Computed values

| Formula | Symmetry | Theory | Result | experiment |
|---|---|---|---|---|
| TiOF | P4/mmm | DFT (r2SCAN) | density 4.28 g/cc; decomposition energy ΔEd (compound minus competing phases) 0 meV per atom; E_coh per atom 6.17 eV/atom; D(EF) 0.38 per eV per atom | TiOF (rutile, P42/mnm): density = 4.22 g/cm³ (X-ray density, X-ray cell) |
| CaLaH3F2 | P-4m2, #115 | DFT-PBEsol | density 4.37 g/cc; decomposition energy ΔEd (compound minus competing phases) 99 meV per atom | - |
| Zn2Ru5Te12 | Pmn21 | r2SCAN+rVV10 | density 8.00 g/cc; decomposition energy ΔEd (compound minus competing phases) 37 meV per atom; E_coh per atom 3.92 eV/atom | - |
| CoNiPt | Cmcm, #63 | DFT (r2SCAN) | density 13.87 g/cc; decomposition energy ΔEd (compound minus competing phases) 38 meV per atom; E_coh per atom 5.10 eV/atom; D(EF) 0.92 per eV per atom | - |